DFT results

RPBE at r²SCAN's lattice predicts that the (Siᵢ–Sn_{Si}) defect complex in diamond cubic elemental silicon (charge +2, C2v symmetry) has an average distance between the defect Si atom and 4 neighboring Si atoms (64-site supercell, single k-point) of 2.479 Å.
r²SCAN+rVV10 gives a free-standing (001) film of 6 cation layers cut from polar orthorhombic (Pca21) Hf0.5Zr0.5O2 (polar axis c, Hf and Zr in alternate planes, with 1 HF taken up on each face per 26 Å² cell, faces named by its polarization as cut) (remark: not checked against measurements; the film left that phase as it relaxed, and what it became depends on the search) an avg. OH–cation bond length (CN 2, positive polar face) of 2.10 Å and an average QTAIM charge of OH with 2 cation neighbors at the surface with positive polarization charge of -0.63 e.
LDA gives monoclinic (P21/c) HfO2 with W on 12.5% of the cation sites and compensating vacancies on 6.25% of the cation sites (stress-free, one quasi-random Hf26W4O64 cell) (remark: not checked against measurements) a shortest lattice parameter of the pseudocubic cell of 5.036 Å, a median of the three pseudocubic lattice parameters of 5.118 Å and a pseudocubic long-axis length of 5.192 Å.
ωB97M-V//ωB97X-D3(BJ) gives the gas-phase dissociative ionization e⁻ + Ga(Me-amd) → Ga + Me-amd⁺ (rearranged) + 2 e⁻ (Me-amd: N,N'-dimethylacetamidinato) (remark: not checked against measurements) a thermochemical threshold E_th(0 K) of 11.79 eV.